## Sr3Rh7B2 (R-3m)
r2SCAN results
ε_2 at 0.5 eV excluding the intraband (Drude) term: 96
ε_2 at 0.75 eV excluding the intraband (Drude) term: 64
ε_2 at 1 eV excluding the intraband (Drude) term: 43
ε_2 at 1.25 eV excluding the intraband (Drude) term: 32
ε_2 at 1.5 eV excluding the intraband (Drude) term: 23
ε_2 at 2 eV excluding the intraband (Drude) term: 14

## La2HgGe2 (P4/mbm)
r2SCAN results
ε_2 at 3 eV excluding the intraband (Drude) term: 13
ε_2 at 5 eV excluding the intraband (Drude) term: 8.3

## orthorhombic IrMo₃B₃ (Cmcm)
r2SCAN results
ε_2 at 3 eV excluding the intraband (Drude) term: 18
ε_2 at 5 eV excluding the intraband (Drude) term: 12

## La2Ge3Si (Fmmm)
r2SCAN results
ε_2 at 3 eV excluding the intraband (Drude) term: 13
ε_2 at 5 eV excluding the intraband (Drude) term: 7.7